{"compound": "gas-phase reaction TeH(SH) → TeH + SH", "method": "ωB97M-V//PBE0-D3(BJ)", "remark": "not checked against measurements; spin-orbit coupling is treated only roughly", "reaction enthalpy for bond cleavage at 298 K [kJ mol⁻¹]": 208.1, "Gibbs free energy of reaction at 298 K and 1 bar [kJ mol⁻¹]": 172, "Gibbs free energy of reaction at 500 K and 1 bar [kJ mol⁻¹]": 147, "Gibbs free energy of reaction at 700 K and 1 bar [kJ mol⁻¹]": 122}
{"compound": "H-covered Si(001)-2×1", "system": "reaction PH3(g) + H* → PH2* + H2(g) (exchange with a surface group; the two bonds swap partners) at a surface Ge atom next to Si, 2.36 nm² cell", "method": "r²SCAN+rVV10", "remark": "not checked against measurements", "activation energy with respect to the adsorbed reactant [eV]": 2.13, "ΔE‡ measured from the infinitely separated reactants [eV]": 1.93, "ΔE‡_rev (adsorbed products) [eV]": 2.26, "overall activation energy, largest rise from any state to a later one, with desorption included [eV]": 2.13}
{"compound": "aqueous-phase water attack that cleaves the Si-C bond of a low-k carbon-doped oxide model (the Si(OH)2F-CH3 cluster)", "system": "3 further explicit waters, in pure water, direct path with no adduct", "method": "DLPNO-CCSD(T)/CBS//B3LYP-D4 plus ωB97M-V/SMD solvation", "remark": "this method missed its lab check", "Gibbs free energy of the reactant complex relative to the separated reactants at 25 °C [kJ mol⁻¹]": 10.3, "Gibbs energy of the transition state relative to the separated reactants (Si-O forms, Si-C breaks and 3 H transfers, 25 °C) [kJ/mol]": 197.8, "free energy of the product complex with respect to the isolated reactants at 25 °C [kJ mol⁻¹]": -77.8}
{"compound": "polar Pca2₁ ZrO2 containing In on 6.25% of cation sites together with compensating O-site vacancies on 1.56% of O sites", "system": "(111) film at -2% biaxial strain, one quasi-random Zr30In2O63 cell", "method": "DFT-r2SCAN", "remark": "not checked against measurements", "calculated band gap (counting any defect levels) [eV]": 3.9}
{"compound": "indium phosphide", "space_group": "F-43m, no. 216", "system": "in tension along [111], other stresses relaxed", "method": "RPBE", "true tensile stress σ at ε = 15% [GPa]": 9.29, "true tensile stress σ at ε = 16.2% [GPa]": 9.16, "true tensile stress σ at ε = 17.5% [GPa]": 8.83}
{"compound": "amorphous InGaZnO4 of low density (5.24 g/cm³)", "system": "O atom (bonded to 1 In and 2 Ga at 1.87 to 2.20 Å), defect-free, quenched sample 5", "method": "HSE06 on r²SCAN geometries", "remark": "such values missed their lab check; a learned potential made the glass", "¹⁷O QCC (C_Q) [MHz]": 6.88}
{"compound": "the gas-phase reaction WF6 + C6H5OH → W(OC6H5)F5 + HF", "system": "second reactant: a molecular model of a phenolic hydroxyl; surface modeled: an oxidised carbon mask, or a resist", "method": "ωB97X-D3(BJ)", "r(W–O) for the bond formed in the first product [angstrom]": 1.82, "Mayer bond order of the new W-O bond in the first product": 1.26, "Hirshfeld partial charge on the W atom of the first product [e]": 0.94, "r(H–F) for the bond formed in the second product [angstrom]": 0.93, "Mayer bond order between the newly bonded H and F atoms in the second product": 0.97}
{"compound": "MeOH adsorbed on Si(100)-(2×1), with one F on each dimer atom", "system": "coverage 0.85 per nm², intact", "method": "HSE06-D3//r²SCAN+rVV10", "remark": "not checked against measurements", "adsorption energy (negative if bound) [eV]": -0.47}
{"compound": "amorphous ternary oxide containing indium and gallium in a mole ratio of 1 to 5", "system": "Ga atom (neighbours O at 1.77, 1.84 and 1.93 Å; nearest metal Ga at 2.82 Å; 1.97 Å from the defect) with the most spin in its sphere at an O vacancy (charge +1; the missing O was bonded to 1 In and 2 Ga; nearest metals Ga at 1.5 Å, Ga at 2.0 Å, In at 2.5 Å, Ga at 3.3 Å and Ga at 3.6 Å)", "method": "HSE06 on r²SCAN geometries", "remark": "a learned potential made the glass; this form is never the stable one in HSE06", "N_s↑ − N_s↓ in the atom's PAW sphere [electrons]": 0.067, "p component of the local spin magnetization in the PAW sphere [electrons]": 0.097, "d spin density integrated over the atom's PAW sphere [electrons]": 0.013}
{"compound": "reaction Al(N(CH3)2)2(CH3)* → Al(N(CH3)2)2* + CH3* on Al-terminated γ-TiAl(110)", "method": "RPBE//rev-vdW-DF2", "remark": "this method puts whole depositions too far uphill", "surface reaction energy ΔE, each adsorbate in its own cell [eV]": 0.12}
{"compound": "the gas-phase oxidative addition Pt(CH3)2(CO) + Si2H6 → Pt(SiH3)2(CH3)2(CO)", "method": "ωB97X-D3(BJ)", "entropy of activation at 298 K and 1 bar (singlet pathway, from separated reactants) [J/(mol K)]": -175.9, "ZPE(TS) − ΣZPE(isolated reactants) for the singlet path [kJ mol⁻¹]": 6.5}
{"compound": "the aqueous cleavage of the Si-Si bond of SiH2(OH)-Si(GeH3)3 (a cluster model of SiGe) by F⁻", "system": "3 further explicit waters, etchant at 1 mol/L, associative path", "method": "ωB97M-V/C-PCM//B3LYP-D4", "remark": "this method missed its lab check", "Gibbs free energy of the reactant complex relative to the separated reactants at 25 °C [kJ mol⁻¹]": 31.8, "first transition-state free energy referenced to the reactants at infinite separation (silicon–fluorine bond formation, 25 °C) [kJ mol⁻¹]": 36.9, "Gibbs free energy of the first intermediate (adduct) relative to the separated reactants at 25 °C [kJ mol⁻¹]": 25.8, "Gibbs free energy of the second intermediate (bond cleaved, new group on the central atom) relative to the separated reactants at 25 °C [kJ mol⁻¹]": 1.0, "G_rel of the 3rd TS (H transfer, T = 25 °C, zero at separated reactants) [kJ mol⁻¹]": 19.0, "free energy of the product complex with respect to the isolated reactants at 25 °C [kJ mol⁻¹]": -51.7}
{"compound": "amorphous In2O3", "system": "O atom (neighbours In at 2.07 Å (which has 4 O), In at 2.13 Å (4 O), In at 2.26 Å (5 O), In at 2.29 Å (5 O); 3.95 Å from the defect) at an O vacancy (charge +2; the missing O was bonded to 4 In; nearest metals In at 2.2 Å, In at 2.3 Å, In at 2.3 Å, In at 2.7 Å and In at 3.6 Å), 1 eV broadening, energy scale calibrated to ZnO's measured peak", "method": "r²SCAN with a full core hole", "remark": "not checked against measurements; a learned potential made the glass; includes a lasting rearrangement of the glass", "O K-edge absorption intensity at the top of peak 1 of 2 (as a cross section) [Mb]": 1.26, "O K-edge XAS peak cross-section (peak 2 of 2) [Mb]": 0.85}
{"compound": "(-111) face of bare monoclinic ZrO2", "system": "ordered monolayer of the phosphonic acid C11H25O3P (R-PO(OH)2 → RPO3H* + H*, R = undecyl, H* on a surface anion), 2.25 molecules per nm², 1 per cell", "method": "BEEF-vdW on rev-vdW-DF2 geometries", "remark": "not checked against measurements; protons moved, so the layer isn't quite the equation's product", "energy change per molecule on reaction of the gas with the uncoated surface (negative if energy is released) [eV]": -3.40}
{"compound": "amorphous indium gallium zinc oxide with an atomic ratio of In:Ga:Zn = 1:1:4", "system": "Zn atom (neighbours O at 1.87, 2.03 and 2.24 Å; H at 1.60 Å; nearest metal Ga at 2.69 Å; 1.6 Å from the defect) at interstitial H (charge -1; as H on metal; nearest metals Zn at 1.6 Å, Zn at 1.7 Å, Zn at 2.9 Å, Ga at 3.2 Å and In at 3.5 Å)", "method": "DFT-r2SCAN", "remark": "such values missed their lab check; a learned potential made the glass; usually not the lowest form at this charge; includes a lasting rearrangement of the glass", "C_Q (e²qQ/h) of ⁶⁷Zn [MHz]": 30.7, "asymmetry parameter η of the electric field gradient tensor": 0.85}
{"compound": "the aqueous cleavage of the Si-C bond of Si(OH)3-CH2Cl (a cluster model of a low-k film, as made or after a plasma) by water", "system": "3 further explicit waters, in pure water, associative path", "method": "PBE0-D3(BJ)/SMD//B3LYP-D4", "remark": "this method missed its lab check", "activation free energy at 25 °C (largest rise from the reactants or any earlier minimum) [kJ mol⁻¹]": 165.0, "per-bond log10 TST rate (rate in s⁻¹) in water alone at T = 25 °C": -16.1}
{"compound": "Si-Si bond cleavage in Si(OH)3-SiH3 (a cluster model of silicon) by OH⁻ in aqueous solution", "system": "3 further explicit waters, etchant at 1 mol/L, associative path", "method": "ωB97M-V/SMD//B3LYP-D4", "remark": "this method missed its lab check", "activation free energy at 25 °C (largest rise from the reactants or any earlier minimum) [kJ mol⁻¹]": 45.4, "log10 of the per-bond transition state theory rate in s⁻¹ at 25 °C in 1 M etchant": 4.8, "log_10 of the second-order transition-state theory rate constant per bond in M⁻¹ s⁻¹ (25 °C, dilute limit)": 7.3}
{"compound": "gas-phase DEA channel MoO2Cl2(py) + e⁻ → Cl⁻ + MoO2Cl(py)", "system": "py: pyridine", "method": "r²SCAN-D4//ωB97X-D3(BJ)", "remark": "not checked against measurements", "thermochemical threshold E_th(0 K) [eV]": -0.12}
{"compound": "anatase TiO2 with 1 Ti replaced by Hf in a supercell of 16 formula units", "system": "stress-free, space group P-4m2, the ideal anatase cell's axes a ≤ b, single domain at 0 K and fixed strain", "method": "DFT-PBEsol", "remark": "the same calculation in r2SCAN+rVV10 missed its lab check", "avg. static dielectric constant κ": 55.9, "a-axis static dielectric constant": 69.7, "total (electronic + ionic) dielectric constant along b": 69.7, "static permittivity ε_c": 28.1}
{"compound": "aqueous HCl etch reaction that breaks the Ga-O bond of [Ga(OH)3-OSi(OH)3]⁻ (Ga-silicate model cluster)", "system": "3 further explicit waters, etchant at 1 mol/L, its parts already together, a path on which the metal first binds the new group", "method": "ωB97M-V/SMD//B3LYP-D4", "remark": "this method missed its lab check; the vibrations don't confirm a saddle; includes the metal's uptake of water; the metal may hold too few waters; forms with a further bridge, which can be much lower, were left out", "first transition-state free energy referenced to the reactants at infinite separation (gallium–chlorine bond formation, 25 °C) [kJ mol⁻¹]": -19.1}
{"compound": "interstitial Ga atom in organosilicate glass (SiCOH) with CH3:Si = 1:1", "system": "charge +1, mean over cells", "method": "HSE06 on r²SCAN geometries", "remark": "not checked against measurements; the glass is a bond-switching model", "migration energy barrier to a distance of 10 Å, referenced to the lowest site [eV]": 0.82}
{"compound": "formation of [IrCl6]³⁻ and H2O from [IrCl5(H2O)]²⁻ and Cl⁻ in aqueous solution", "method": "PBE0-D3(BJ)/SMD//B3LYP-D4 with no outer waters", "remark": "the same calculation in ωB97M-V/SMD missed its lab check; the method's mean absolute error on like measurements is 8.8 log units", "log K for binding at 25 °C": -0.6}
{"compound": "gaseous HfCp(NMe2)2", "system": "name: (cyclopentadienyl)bis(dimethylamido)hafnium", "method": "binary-encounter-Bethe (BEB) theory on Hartree-Fock orbitals with an ωB97M-V threshold", "remark": "not checked against measurements; Hartree-Fock's electronic state may differ from DFT's", "total electron impact ionisation cross-section at 50 eV [Å²]": 29.7, "total electron impact ionisation cross-section at 70 eV [Å²]": 31.3, "total electron impact ionisation cross-section at 100 eV [Å²]": 30.3, "total electron impact ionisation cross-section at 200 eV [Å²]": 24.0, "total electron impact ionisation cross-section at 500 eV [Å²]": 14.0, "total electron impact ionisation cross-section at 1000 eV [Å²]": 8.49}
{"compound": "4H-silicon carbide", "system": "tungsten-for-carbon substitution, on the 2b site with 4 Si neighbours at a mean 1.88 Å", "method": "DD-RSH-CAM", "ZPL position for hole capture by a center of charge 0 [eV]": 1.87, "lattice reorganization energy λ (h⁺ capture, initial q = 0) [eV]": 0.24, "average vibrational quantum for hole capture by a center of charge 0 [meV]": 87, "lower bound on the HR factor for hole capture at charge 0": 2.8, "classical activation energy for non-radiative capture of a hole by the defect with charge 0 [eV]": 2.79, "luminescence band maximum for radiative capture of a hole by the defect with charge 0 [eV]": 1.63}